We ran r2SCAN+rVV10 on a surface Hf atom (bonded to 6 O, and to Cl of the adsorbate; 1.6 Å below the adsorbate-free surface's top heavy atom) beside intact adsorbed HfCp2Cl2 on hydroxylated m-HfO2(-111) slab with 2.3 singly coordinated and 2.3 bridge-bonded OH groups per nm² of surface (adsorbate coverage of 0.76 per nm²) and found that its smallest bonded Hf–O distance is 2.06 Å, its largest bonded Hf–O distance is 2.24 Å and its Hf(surface)-Cl(adsorbate) bond distance is 2.62 Å.